First-principles data

We ran DFT (PBEsol) on RhPt4SnP in P4/mmm and found that its ω_ln is 9.5 meV and its λ_ep⟨(ħω)²⟩ is 32 meV². When tetragonal NaAlS2 in I4/mcm is calculated with r2SCAN+rVV10, the lowest optical phonon frequency is 85 cm-1, the maximum phonon frequency ω_max at Γ (with NAC) is 507 cm-1 and the frequency of Na vibrating in phase with its periodic images is 130 cm-1. We ran DFT (r2SCAN) on monoclinic barium tetrafluoroborate in C2/m and found that its ε_∞ is 2.04. When orthorhombic CsGaO2 in Cmc2_1 is calculated with DFT (r2SCAN), the mass per unit volume is 4.54 g/cm3, the formation energy ΔE_cp relative to the most competing phases is 18 meV per atom and the atomisation energy per atom is 4.28 eV per atom.